bare C54-phase TiSi2(001), surface Si atom (bonded to 2 Si and 4 Ti, and to Ti of the adsorbate; 0.1 Å below the adsorbate-free surface's top heavy atom) beside reacted Ti(NEtMe)4 (split into C9H24N3Ti (on Si and Ti) and C3H8N (on Ti)), coverage 0.64 per nm² | r2SCAN+rVV10 (remark: the thin slab distorts; the surface is metastable, as it has a lower form; other products may be lower) | lower end of the Si–Si bond-length range: 2.43 angstrom | d_max(Si–Si): 2.54 angstrom | Si-Ti bond length (min): 2.57 angstrom | maximum Si–Ti bond length: 2.80 angstrom | bond length between surface Si and adsorbate Ti: 2.66 angstrom
bare Si0.5Ge0.5(100), with buckled dimers (p(2×2)), surface Si atom (bonded to 2 Si and Ge, and to N of the adsorbate; 0.7 Å below the adsorbate-free surface's top heavy atom) beside intact adsorbed NH3, coverage 0.82 per nm² | r2SCAN+rVV10 (remark: one random arrangement of the alloy) | lower end of the Si–Si bond-length range: 2.35 angstrom | d_max(Si–Si): 2.36 angstrom | interatomic distance between bonded Si and Ge atoms: 2.51 angstrom | bond length between surface Si and adsorbate N: 1.96 angstrom